Calculated properties

Q: What does GGA-PBE give for MoSiC2 (space group P3m1)?
A: The average DOS within approximately ±0.4 eV of the Fermi level is 0.395 states/eV per atom.

Q: What does r²SCAN give for niobium at the titanium position (NbTi) in trigonal HfN$_{3}$TiZr (space group P3m1) (substituted fraction x = 1/4)?
A: The average DOS within approximately ±0.4 eV of the Fermi level is 0.332 states/eV per atom.

Q: What does LDA give for trigonal C$_{2}$SiW (space group P3m1)?
A: The average DOS within approximately ±0.4 eV of the Fermi level is 0.296 states/eV per atom.

Q: What does GGA-PBE give for monoclinic O$_{4}$TiV (space group P2$_{1}$)?
A: The average DOS within approximately ±0.4 eV of the Fermi level is 0.424 states/eV per atom, the electron spin polarization in an energy window around E$_{F}$ is 87.46 % and the largest local magnetic moment (spin contribution) is 0.750 μB.

Task: estimate the r²SCAN result for a neutral tin monovacancy (VSn) in monoclinic La$_{2}$Pd$_{2}$SnZn (space group Pc) (24-atom host supercell).
Answer: average DOS within approximately ±0.4 eV of the Fermi level 0.626 states/eV per atom

Task: estimate the GGA-PBEsol result for chlorine at the oxygen position (ClO) in hexagonal copper monoxide (CuO) (space group P6$_{3}$mc) (substituted fraction x = 1/18).
Answer: average DOS within approximately ±0.4 eV of the Fermi level 1.027 states/eV per atom

Task: estimate the LDA result for o-zirconium ruthenium phosphide.
Answer: average DOS within approximately ±0.4 eV of the Fermi level 0.552 states/eV per atom

Q: What does GGA-PBE give for tetragonal tungsten hemiboride (W$_{2}$B) (space group I4/mcm) (at a (001) biaxial strain of -2%)?
A: The average DOS within approximately ±0.4 eV of the Fermi level is 0.535 states/eV per atom.

Task: estimate the GGA-PBE result for triclinic B$_{16}$CrMo$_{2}$W (space group P$\bar{1}$).
Answer: average DOS within approximately ±0.4 eV of the Fermi level 0.113 states/eV per atom

Task: estimate the r²SCAN result for a neutral Pb vacancy in PbGe (space group F-43m) (32-atom cell) (remark: doubtful).
Answer: average DOS within approximately ±0.4 eV of the Fermi level 0.390 states/eV per atom

Task: estimate the vdW-DF-cx result for a neutral phosphorus monovacancy (VP) (next to 2 Mo and 4 Ta) in orthorhombic MoP$_{3}$TaW (space group Amm2) (30-atom host supercell).
Answer: average DOS within approximately ±0.4 eV of the Fermi level 0.453 states/eV per atom

Task: estimate the LDA (VWN) result for RuPt (space group P4/mmm) (under -1.6% of biaxial strain in the (001) plane).
Answer: average DOS within approximately ±0.4 eV of the Fermi level 1.269 states/eV per atom

Task: estimate the GGA-PBE result for orthorhombic GeSi$_{3}$Ti$_{2}$ (space group C222$_{1}$).
Answer: average DOS within approximately ±0.4 eV of the Fermi level 0.347 states/eV per atom

Q: What does r²SCAN give for a neutral nickel monovacancy (VNi) (next to 6 Fe and 6 Ni) in orthorhombic FeNi (space group Fmmm) (32-atom host supercell)?
A: The average DOS within approximately ±0.4 eV of the Fermi level is 0.732 states/eV per atom, the electron spin polarization in an energy window around E$_{F}$ is -62.38 %, the net spin magnetisation per cell is 54.8 μB and the largest local magnetic moment (spin contribution) is 2.984 μB.

Q: What does r²SCAN give for zirconium at the titanium position (ZrTi) (site 2 of 2) in rhombohedral C$_{4}$Ti$_{3}$W (space group R$\bar{3}$m) (substituted fraction x = 1/12)?
A: The average DOS within approximately ±0.4 eV of the Fermi level is 0.257 states/eV per atom.

Q: What does GGA-PBE give for Sb substituting for Si (next to 1 C) in Si3CGe2 (space group P3m1) (1 in 12)?
A: The average DOS within approximately ±0.4 eV of the Fermi level is 0.161 states/eV per atom.

Task: estimate the rev-vdW-DF2 result for orthorhombic NbSe$_{8}$W$_{3}$ (space group Pmm2).
Answer: average DOS within approximately ±0.4 eV of the Fermi level 0.313 states/eV per atom

Task: estimate the GGA-PBE result for niobium at the vanadium position ($\mathrm{Nb_{V}}$) in a sheet of vanadium(IV) selenide (VSe$_{2}$) (biaxial strain ε$_{∥}$ = +1.5%, Nb doping level 25%) (remark: not the ground state).
Answer: average DOS within approximately ±0.4 eV of the Fermi level 0.534 states/eV per atom and electron spin polarization in an energy window around E$_{F}$ 6.52 %

Task: estimate the BLYP result for cobalt at the nickel position (CoNi) (next to 2 Ag and 10 Ni) in cubic AgNi$_{7}$ (space group Fm$\bar{3}$m) (dopant: Co, 3.57%).
Answer: average DOS within approximately ±0.4 eV of the Fermi level 1.466 states/eV per atom, electron spin polarization in an energy window around E$_{F}$ -61.71 % and largest local magnetic moment (spin contribution) 1.742 μB

Task: estimate the r²SCAN result for bismuth at the tin position (BiSn) (site 1 of 2) in orthorhombic Ag$_{2}$Cu$_{3}$NiSn$_{2}$ (space group Amm2) (dopant: Bi, 25%).
Answer: average DOS within approximately ±0.4 eV of the Fermi level 0.363 states/eV per atom

Task: estimate the r²SCAN result for tetragonal Cu$_{2}$Sb$_{2}$Sr (space group P4/nmm).
Answer: average DOS within approximately ±0.4 eV of the Fermi level 0.285 states/eV per atom

Task: estimate the r²SCAN result for arsenic at the phosphorus position (AsP) (next to 6 Os and 3 Zr) in trigonal OsPZr (space group P31m) (substituted fraction x = 1/9) (remark: doubtful: the average over energy may be far from the value at the Fermi level itself, and can even change the other way).
Answer: average DOS within approximately ±0.4 eV of the Fermi level 0.434 states/eV per atom

Task: estimate the r2SCAN+rVV10 result for gallium at the cobalt position (GaCo) in orthorhombic CoGeNiSi (space group Pmn2$_{1}$) (dopant: Ga, 25%).
Answer: average DOS within approximately ±0.4 eV of the Fermi level 0.332 states/eV per atom

Q: What does GGA-PBE give for epsilon-HfH2 (space group I4/mmm)?
A: The average DOS within approximately ±0.4 eV of the Fermi level is 0.206 states/eV per atom.